We ran SevenNet-l3i5 (machine-learned potential) on AlCuNiZr (space group #187) and found that its elastic stiffness coefficient c44 is 45.59 GPa, its ν_VRH is 0.347, its longitudinal acoustic velocity (polycrystalline average) is 5.376 km/s, its transverse elastic wave velocity in the polycrystal is 2.600 km/s and its Debye temperature derived from elastic moduli is 350.7 K.
We ran HSE06 on InCdCaNaBr6 (space group #146) and found that its elastic stiffness coefficient c44 is 8.44 GPa, its maximum zone-centre phonon frequency ω_max of the modelled cell is 182.8 cm⁻¹, its NaCa2InBr6–NaCd2InBr6 mixing energy (R3 endmembers as reference) is 4.225 meV per atom, its ν_VRH is 0.351, its longitudinal acoustic velocity (polycrystalline average) is 2.910 km/s and its transverse elastic wave velocity in the polycrystal is 1.393 km/s.
We ran PET-OMAD-S (machine-learned potential) on BeMgSbH (space group #156) and found that its elastic stiffness coefficient c44 is 20.37 GPa, its ν_VRH is 0.365, its longitudinal acoustic velocity (polycrystalline average) is 4.396 km/s, its transverse elastic wave velocity in the polycrystal is 2.027 km/s and its Debye temperature derived from elastic moduli is 275.9 K.
We ran PET-OMAD-S (machine-learned potential) on PdCaSiN (space group #129) and found that its elastic stiffness coefficient c44 is 59.22 GPa, its ν_VRH is 0.294, its longitudinal acoustic velocity (polycrystalline average) is 6.121 km/s, its transverse elastic wave velocity in the polycrystal is 3.308 km/s and its Debye temperature derived from elastic moduli is 440.5 K.
We ran PET-MAD-S 1.6 (machine-learned potential) on La2SiO5 (space group #141) and found that its elastic stiffness coefficient c44 is 53.20 GPa, its ν_VRH is 0.329, its longitudinal acoustic velocity (polycrystalline average) is 6.326 km/s, its transverse elastic wave velocity in the polycrystal is 3.195 km/s and its Debye temperature derived from elastic moduli is 414.1 K.
We ran MACE-MPA-0 (machine-learned potential) on Ru2W2GeSi7 (space group #99) and found that its elastic stiffness coefficient c44 is 97.85 GPa, its ν_VRH is 0.315, its longitudinal acoustic velocity (polycrystalline average) is 6.256 km/s, its transverse elastic wave velocity in the polycrystal is 3.253 km/s and its Debye temperature derived from elastic moduli is 455.2 K.
We ran MACE-MPA-0+D3(BJ) (machine-learned potential) on Be4RbAs3 (space group #123) and found that its elastic stiffness coefficient c44 is 32.68 GPa, its ν_VRH is 0.230, its longitudinal acoustic velocity (polycrystalline average) is 4.609 km/s, its transverse elastic wave velocity in the polycrystal is 2.730 km/s and its Debye temperature derived from elastic moduli is 349.3 K.
When KRbCsP (space group #216) is calculated with PBEsol, the elastic stiffness coefficient c44 is 9.40 GPa, the ν_VRH is 0.303, the longitudinal acoustic velocity (polycrystalline average) is 2.743 km/s, the transverse elastic wave velocity in the polycrystal is 1.459 km/s and the Debye temperature derived from elastic moduli is 149.5 K.
We ran PET-OMat-S (machine-learned potential) on Al3InAs3Sb (space group #156) and found that its elastic stiffness coefficient c44 is 25.89 GPa, its ν_VRH is 0.269, its empirically estimated Vickers hardness is 4.571 GPa, its longitudinal acoustic velocity (polycrystalline average) is 4.761 km/s, its transverse elastic wave velocity in the polycrystal is 2.676 km/s and its Debye temperature derived from elastic moduli is 296.9 K.
When HfY2C3 (space group #139) is calculated with MACE-MPA-0 (machine-learned potential), the elastic stiffness coefficient c44 is 74.71 GPa, the ν_VRH is 0.271, the longitudinal acoustic velocity (polycrystalline average) is 5.709 km/s, the transverse elastic wave velocity in the polycrystal is 3.202 km/s and the Debye temperature derived from elastic moduli is 429.5 K.
We ran SevenNet-0 (machine-learned potential) on PdPtRhTa (space group #119) and found that its elastic stiffness coefficient c44 is 70.81 GPa, its ν_VRH is 0.401, its longitudinal acoustic velocity (polycrystalline average) is 4.383 km/s, its transverse elastic wave velocity in the polycrystal is 1.786 km/s and its Debye temperature derived from elastic moduli is 241.3 K.
When SnZr2Se3Te3 (space group #156) is calculated with rVV10, the elastic stiffness coefficient c44 is 5.48 GPa and the ν_VRH is 0.306.